DFT results

1. trigonal Sc2In3YN6 (space group P3m1): r2SCAN average volume per atom 12.6 Å3/atom
2. trigonal ordered Ta0.5Nb0.5N (space group P-3m1), biaxially strained by +0.75% in the (11-20) plane: r2SCAN average volume per atom 10.9 Å3/atom
3. hexagonal U2Hf (space group P6/mmm): HSE03 average volume per atom 20.4 Å3/atom
4. orthorhombic Ag2CuPS4 (space group Fmm2): r2SCAN average volume per atom 19.9 Å3/atom
5. Heusler TiRu2Si, ε_[110] = +0.5%, uniaxial: PBEsol average volume per atom 13.1 Å3/atom
6. orthorhombic ZrNbVN3 (space group Imm2), biaxially strained by -2.4% in the (001) plane: PBEsol average volume per atom 10.1 Å3/atom
7. tetragonal MgZr2Pt9 (space group P4/mmm), biaxially strained by +2% in the (110) plane: PBEsol average volume per atom 16.0 Å3/atom
8. tetragonal MgCoGe (space group P4/nmm): r2SCAN average volume per atom 15.2 Å3/atom